Computed values

With DFT (PBEsol), we obtain for the Σ57 (227)[1-10] symmetric tilt grain boundary in fcc Rh (remark: the same calculation in r2SCAN missed its lab check) a grain boundary energy per unit area of 1.278 J/m^2.
Calculations on the product complex of the gas-phase oxygen transfer MoCl4 + N2O → MoOCl4 + N2 (triplet) with ωB97X-D3(BJ) yield a N–O distance (bond broken in the reaction) of 3.24 Å, a Mayer bond order of the N–O bond broken in the reaction of 0.00, a Mo-O bond distance (bond that forms during the reaction) of 1.63 Å and a Mayer bond order for the molybdenum–oxygen bond established in the course of the reaction of 2.16.
With ωB97M-V/C-PCM//B3LYP-D4, we obtain for the aqueous cleavage of the Si-Si bond of SiH-Si under the dimer of a nine-atom cage cut from Si(100) and capped with H (a cluster model of silicon) by F⁻ (explicit solvation by 3 extra waters, 1 molar etchant, direct channel, not via an adduct) (remark: this method missed its lab check; the change with temperature is unreliable) a log10 k (Eyring, per bond, k in s⁻¹, 80 °C, 1 M etchant) of -6.0.
Calculations on wurtzite Al₀.₇₅Sc₀.₂₅N doped with 16.7% La on the cation sites ((0001) film, εxx = εyy = +3%, single SQS cell (Al₂₈Sc₁₂La₈N₄₈)) with r2SCAN+rVV10 (remark: the same calculation in HSE06 missed its lab check) yield a computed bandgap (counting any defect levels) of 2.32 eV.
Calculations on the initial uptake of (cyclopentadienyl)tris(dimethylamido)hafnium after the inhibitor acetylacetone (enol) (100 Pa; a full layer wherever it stays) on clean Ru(0001) surface versus an a-HfO₂ surface with 6.7 OH groups per nm² (gas-phase precursor at a pressure of 10 Pa) with transition-state theory on optB88-vdW//r2SCAN+rVV10 (no better than guessing on published processes) (remark: r2SCAN+rVV10 missed its lab check on sticking probabilities; first steps on ideal surfaces, not a film's selectivity; one patch of a glass that a learned potential made; this approach missed its lab check on selectivity; uptake on HfO2 is rough) yield a log10 of the Ru(0001)/HfO₂ uptake rate ratio at 150 °C of 19.7, a log10 of the Ru(0001)/HfO₂ uptake rate ratio at 250 °C of 16.0 and a log10 of the Ru(0001)/HfO₂ uptake rate ratio at 350 °C of 13.5.
With PBEsol at r2SCAN's lattice, we obtain for C on Si's site in 3C-SiC (space group F-43m) (3C polytype, charge 0, Td symmetry) an average C–C bond length over 4 bonds to the defect C of 1.661 Å.
Calculations on the gas-phase reaction HCl + Si(OSiH3)3 → H + SiCl(OSiH3)3 (second reactant: a molecular model of an E′ centre, which is a threefold Si with an unpaired electron; surface modeled: silica) with PBE0-D3(BJ)//ωB97X-D3(BJ) (remark: not checked against measurements) yield a reaction enthalpy ΔHr (298 K) of -67.6 kJ/mol.
Calculations on V_Ti-mediated Pt_Ti diffusion in C54 titanium disilicide (space group Fddd) (path: the lowest for long-range travel along one line) with DFT (r2SCAN) (remark: a rival form or path lies close; not checked against measurements) yield an activation volume for migration (positive when the barrier increases with pressure) of 9.4 Å3, a dE_m/dε for in-plane biaxial strain, (001) plane (ε > 0 in tension) of -136 meV/% and a strain derivative of the migration barrier for uniaxial stress along [100] (tensile strain positive) of -68 meV/%.
With DFT (r2SCAN), we obtain for Ge-doped InGaZnO₄ (R3m, 25% of Ga sites substituted, 3.1×10²¹ cm⁻³) (Ga and Zn ordered into separate layers, periodic impurities in the neutral charge state, lattice vectors from r2SCAN before doping, SOC off) (remark: the same calculation in HSE06 missed its lab check; the Fermi level is uncertain) a Fermi level position with respect to the valence band edge (EF − Ev) of 3.526 eV and a blue shift of the absorption edge of 1.781 eV.
With PBE0-D3(BJ)/SMD//B3LYP-D4, we obtain for HF attack on a Si(GeH₃)₂F-GeH₃ cluster representing SiGe with Si–Ge bond rupture in aqueous medium (with 3 extra explicit water molecules and 1 M etchant, via an associative route) (remark: this method missed its lab check; ωB97M-V's barriers for Ge and SiGe are far above those from measured etch rates) an activation free energy at 25 °C (largest rise from the reactants or any earlier minimum) of 85.3 kJ/mol and a log10 k (Eyring, per bond, k in s⁻¹, 25 °C, 1 M etchant) of -2.2.
With r2SCAN+rVV10, we obtain for perovskite-structured BaTiO₃ (relaxed to zero stress, R3m symmetry, referred to the pseudocubic cell with a ≤ b ≤ c) (remark: not checked against measurements; from finite fields, so perhaps 2-3% low) an aa component of the electronic dielectric tensor of 5.37, a bb component of the electronic dielectric tensor of 5.37 and a c-axis electronic dielectric constant of 5.34.
With RPBE, we obtain for Ir self-diffusion along the coincidence interface of Ir(111) with N-terminated wurtzite AlN(000-1) (4:3 heterointerface supercell, azimuthal angle 30°, misfit strain of 1% and 1% accommodated in AlN) (remark: the same calculation in r2SCAN missed its lab check; an idealized interface) a VFE of Ir of 1.52 eV and an E_f(Ir_i) of 0.58 eV.
With DFT (r2SCAN), we obtain for an O atom (bonded to 2 In and 1 Ga; 3.99 Å from the defect) at an O vacancy (charge +2; the missing O was bonded to 1 In and 3 Ga; nearest metals In at 2.0 Å, Ga at 2.2 Å, Ga at 2.4 Å, Ga at 2.8 Å and Ga at 3.3 Å) in In-Ga-O in the amorphous phase (In:Ga at. ratio 1:5) (remark: such values missed their lab check; a learned potential made the glass; includes a lasting rearrangement of the glass) a ¹⁷O C_Q of 5.65 MHz and an EFG asymmetry parameter η of 0.54.
With DD-r2SCAN, we obtain for the As–vacancy pair (As_C–V_C) in diamond (carbon) (lowest-energy configuration for each charge state) a ΔV_rel (q = -1, EF = EV) of 4.9 Å3, a relaxation volume for q = -1, EF at the CBM of 4.1 Å3, a dE_f/dε_∥ ((001) biaxial strain, tension positive, charge state -1, EF = E_VBM) of -258 meV/%, a dE_f/dε for uniaxial stress ∥ [110] (ε > 0 in tension, q = -1, EF = E_VBM, min. over orientations) of -305 meV/% and a strain coefficient of the formation energy (tension positive) for uniaxial loading along [110] with free lateral relaxation, most positive over orientations, charge -1, Fermi level at EV of 50 meV/%.
With r2SCAN+rVV10, we obtain for isolated K atom on defective free-standing ML 1T-PtSe₂ (one V_Se, upper Se sublayer) (remark: this method missed its lab check) an E_ads at the most favorable site, referenced to the isolated atom, positive for binding of 3.00 eV, a formation energy at the most stable site, referenced to bulk K of -2.08 eV and an energy change from an adatom on the pristine sheet to the most stable site of -0.97 eV.
With rev-vdW-DF2, we obtain for the reaction AlCl3* → AlCl2* + Cl* on Al/Ni-terminated NiAl(110) precovered with 7.5 Cl per nm² (0.94 nm² cell) (remark: this method missed its lab check on clean surfaces' barriers; the barrier may be too high, as the path starts above the reactants' lowest state; the saddle has no imaginary mode on a rigid slab; any barrier to entering the layer is left out) a transition-state energy referenced to the vapour-phase reactant of 0.30 eV.
With PBEsol on HSE06 geometries, we obtain for N on O's site next to N on O's site in monoclinic HfO2 (space group P21/c) (charge +3, spin 1/2, on the O site with 3 Hf at a mean 2.08 Å and the O site with 3 Hf at a mean 2.08 Å, about C1 symmetry, nucleus: O with 4 Hf at 2.09 to 2.35 Å, 2.71 Å from the atom with the most spin) an isotropic hyperfine interaction with the oxygen-17 nucleus of -3.96 MHz, an anisotropic part b of the ¹⁷O hyperfine interaction (A∥ = a_iso + 2b) of -1.73 MHz, a nuclear quadrupole coupling constant of ¹⁷O of 0.65 MHz and an atomic spin population (Voronoi partitioning) of 0.011 electrons.
Calculations on the reaction Ge2H6(g) → Ge2H5* + H* (dissociative adsorption) at two top atoms that surface each other across a trough (bare Si and bare Si) on Si(110) with H termination away from the reaction site (A = 1.25 nm² per surface cell) with transition-state theory on rev-vdW-DF2//r2SCAN+rVV10 (remark: r2SCAN+rVV10 missed its lab check on barriers; a barrierless path may exist) yield a log10(rate/s⁻¹) per free site from the gas at 1 Torr, 400 °C of 4.3, a log10(rate/s⁻¹) per free site from the gas at 1 Torr, 600 °C of 3.7, a log10(rate/s⁻¹) per free site from the gas at 1 Torr, 800 °C of 3.3 and a log10(rate/s⁻¹) per free site from the gas at 1 Torr, 1000 °C of 3.1.
With DFT (PBEsol), we obtain for SrIn₂ (space group P6₃/mmc) (structure optimized with r2SCAN) a ballistic conductance per unit area across the (0001) plane of 0.0726 ×10¹⁵ S/m², a ballistic conductance per unit area across the (101̄0) plane of 0.126 ×10¹⁵ S/m², a ballistic conductance per unit area across the (112̄0) plane of 0.127 ×10¹⁵ S/m² and a ballistic conductance per unit area across the (101̄1) plane of 0.118 ×10¹⁵ S/m².
With HSE06 on r2SCAN geometries, we obtain for an In atom (bonded to 6 O; 3.86 Å from the defect) at an O vacancy holding one H (charge +1; as H on metal; the missing O was bonded to 3 In and 1 Ga; nearest metals Ga at 2.0 Å, In at 2.3 Å, In at 2.4 Å, In at 2.5 Å and In at 2.9 Å) in non-crystalline In–Ga–Zn oxide with [In]:[Ga]:[Zn] = 3:1:1 (remark: such values missed their lab check, which had only other elements; a learned potential made the glass) a QCC C_Q for In-115 of 241 MHz.
With scalar-relativistic ωB97M-V, we obtain for an isolated Sc⁰–Pd⁰ atom pair (lowest-energy state found, with respect to the isolated atoms) (remark: not checked against measurements) a pair potential V(r) at r = 0.25 Å of 9974.9 eV, a pair potential V(r) at r = 0.3 Å of 6628.7 eV, a pair potential V(r) at r = 0.35 Å of 4447.9 eV, a pair potential V(r) at r = 0.4 Å of 3108.3 eV, a pair potential V(r) at r = 0.45 Å of 2242.0 eV and a pair potential V(r) at r = 0.5 Å of 1656.5 eV.
With rev-vdW-DF2//r2SCAN+rVV10, we obtain for the reaction O-H* + MoCl5 → O-MoCl4* + HCl at a full inhibitor layer of trimethoxy(propyl)silane (bound by Si(nPr)(OMe)3 + H* → SiC5H13O2* + CH4O; 2.8 per nm²) on non-crystalline SiO₂ with 4.1 surface OH groups per square nanometer (A = 1.45 nm² per cell) (remark: not checked against measurements; a higher saddle may lie on the way; one patch of a glass that a learned potential made; the slab has a lower form) a TS energy relative to separated reactants of 2.70 eV, an energy barrier with respect to the adsorbed state of 3.17 eV and a transition-state destabilization by the inhibitor (positive if raised), inhibited minus uninhibited surface at their respective best sites of 3.01 eV.
Calculations on gaseous SiI(NMe2) (name: (dimethylamido)iodosilicon) with binary-encounter-Bethe (BEB) theory on Hartree-Fock orbitals with an ωB97M-V threshold (remark: not checked against measurements) yield a total electron impact ionisation cross-section at 70 eV of 16.0 Å², a total electron impact ionisation cross-section at 100 eV of 15.1 Å², a total electron impact ionisation cross-section at 200 eV of 11.4 Å², a total electron impact ionisation cross-section at 500 eV of 6.46 Å² and a total electron impact ionisation cross-section at 1000 eV of 3.86 Å².
Calculations on V_O–N complex near the a-Al₂O₃/a-InGaZn₄O₇ interface (at a depth of 0.1 Å in amorphous Al₂O₃ from interface 1) with DFT (r2SCAN) (remark: one site in one model; the glass itself may hold the carrier; includes a wider rearrangement of the stack; the same calculation in HSE06 missed its lab check) yield a (+2/+1) charge transition level above the a-InGaZn₄O₇ VBM of 0.69 eV and a (+2/-1) charge transition level above the a-InGaZn₄O₇ VBM of 0.68 eV.
Calculations on substitutional Cu on the Ga site (Cu_Ga) in monoclinic gallium(III) oxide (charge -1, spin 1/2, on the Ga site with 6 O at a mean 2.00 Å, about C1 symmetry, nucleus: Ga with 4 O at 1.82 to 1.88 Å, 3.32 Å from the atom with the most spin, mean of 2 alike) with hybrid DFT (HSE06) (remark: the isotropic part lacks core polarization) yield a ⁶⁹Ga principal hyperfine coupling constant (smallest in magnitude) of 10.5 MHz, an intermediate-magnitude principal value of the ⁶⁹Ga hyperfine tensor of 11.3 MHz and a largest-magnitude principal value of the ⁶⁹Ga hyperfine tensor of 15.5 MHz.
Calculations on the reaction Sn-O + HF → Sn-F + H-O of one molecule with one Sn-O bond in amorphous SnO₂ network (single 1.93 Å bond picked for low TS energy, attacked Sn 5-fold coordinated by O, leaving O 2-fold coordinated by Sn, bond angle at that O 141°) with PBE0-D3(BJ) on r2SCAN+rVV10 geometries (remark: a learned potential made the glass) yield a computed band gap Eg at Γ of the pristine host (no molecule present) of 3.08 eV.
With r2SCAN+rVV10, we obtain for Ba:HfO₂ in the non-polar Pbcn phase, with Ba on 3.12% of cation sites and compensating V_O on 1.56% of O sites (polar-phase (001) in-plane lattice, ε∥ = -2%, this phase in its lowest-energy epitaxial orientation, single quasirandom Hf₃₁BaO₆₃ supercell) (remark: not checked against measurements) a minimum pseudocubic lattice parameter of 4.919 Å, an intermediate pseudocubic lattice constant of 5.148 Å and a long-axis lattice parameter of the pseudocubic cell of 5.723 Å.
Calculations on an isolated pair of neutral In and Ba atoms (lowest electronic state found, spin-unrestricted) with scalar-relativistic r2SCAN yield a 2M_S at R = 0.35 Å of 3, a 2M_S at R = 0.4 Å of 1, a 2M_S at R = 0.45 Å of 1, a 2M_S at R = 0.5 Å of 1, a 2M_S at R = 0.7 Å of 1 and a 2M_S at R = 0.8 Å of 3.
Calculations on lanthanum- and gallium-doped Pca2_1 Hf₀.₅Zr₀.₅O₂ with the two dopants on 6.25% and 6.25% of the cation sites respectively and 3.12% of the O sites vacant for charge compensation (0 GPa, one Hf₁₄Zr₁₄La₂Ga₂O₆₂ quasirandom supercell, lowest of the unconstrained ferroelectric switching paths found, 32 formula units) with DFT (PBEsol) (remark: not checked against measurements; the path passes a structure below both polar states) yield a polarization switching barrier of 11.6 meV per formula unit.
Calculations on monoclinic (P21/c) ZrO2 with Sr on 6.25% of the cation sites and compensating vacancies on 3.12% of the O sites, with the dopants filling adjacent cation planes in turn, normal to the polar phase's c axis (stress-free, Zr30Sr2O62 cell) with DFT (r2SCAN) (remark: not checked against measurements) yield a total energy difference with respect to the polar Pca2_1 polymorph of -35.8 meV per formula unit.
Calculations on an O atom (neighbours Zn at 1.90 Å (which has 4 O), In at 2.06 Å (5 O), In at 2.11 Å (4 O); 2.69 Å from the defect) at an O vacancy holding one H (charge 0; as H on metal; the missing O was bonded to 1 In, 1 Ga and 1 Zn; nearest metals Ga at 1.7 Å, Zn at 1.9 Å, Zn at 2.9 Å, In at 3.1 Å and In at 3.6 Å) in amorphous InGaZnO4 of low density (5.24 g/cm³) with LAK on r2SCAN geometries (remark: a learned potential made the glass; it may ionize in a larger cell) yield a Ns↑ − Ns↓ in the atom's PAW sphere of 0.010 electrons and a p spin population ρp inside the atom's PAW sphere of 0.051 electrons.
Calculations on gaseous Pt(CO)2⁻ (doublet, anion of: dicarbonylplatinum) with ωB97X-D3(BJ) yield a Hirshfeld charge on Pt of -0.28 e, a charge per CO ligand (Hirshfeld) of -0.36 e, a Hirshfeld Nα − Nβ for the Pt atom of 0.18 and a Hirshfeld α − β electron population per carbonyl ligand of 0.41.